Computed values

When Li2Ca3N6 (Pmma) is calculated with r2SCAN, the wavelength of the reflectance dip is 470 nm and the R_min at the reflectivity dip is 30 %.
We ran r2SCAN on Al2 C1 Ru1 Ta3 (Fd-3m, No. 227) and found that its Ta 5d projected DOS at the Fermi level (states/eV per Ta atom) is 0.39, its Ru 4d projected DOS at the Fermi level (states/eV per Ru atom) is 0.48, its Al 3p projected DOS at the Fermi level (states/eV per Al atom) is 0.10 and its C 2p projected DOS at the Fermi level (states/eV per C atom) is 0.041.
We ran r²SCAN shifted to the HSE06 gap on Cr1 O6 Pb1 Pu1 (P-31c, No. 163) and found that its real part of the refractive index at 589 nm with the electric field perpendicular to c is 3.05 and its n (E ∥ c, λ = 589 nm) is 2.48.
When C8H5F2N3S (P2_1/c, No. 14) is calculated with r²SCAN+rVV10 shifted to the HSE06 gap, the direct absorption edge (α = 1 μm⁻¹) is 3.63 eV, the calculated optical absorption onset relative to Eg is 0.04 eV, the direct absorption edge (α = 10 μm⁻¹) is 3.70 eV, the α_direct at λ = 589 nm is 0.00 per μm and the maximum theoretical PV efficiency for a 0.5-micrometer-thick absorber (direct absorption only) is 0.8 %.